transition state for B diffusion into the Si-terminated tetragonal WSi2(112) surface, θ_B = 1.2 atoms/nm², between the lowest energy minima in the depth ranges 0–2.15 Å and 2.15–4.3 Å | rev-vdW-DF2 (remark: the saddle leads to a state with a displaced host atom) | B vibrational frequency (lower of two transverse modes, frozen lattice) 494 1/cm | ν⊥(B) (higher of two modes perpendicular to the path, fixed host) 775 1/cm
transition state for diffusion of B into the Si-terminated hexagonal MoSi2(10-11) surface, B coverage 1.4 atoms/nm², between the most stable surface site and the most stable subsurface site up to 2.15 Å deep | rev-vdW-DF2 | B vibrational frequency (lower of two transverse modes, frozen lattice) 381 1/cm | ν⊥(B) (higher of two modes perpendicular to the path, fixed host) 747 1/cm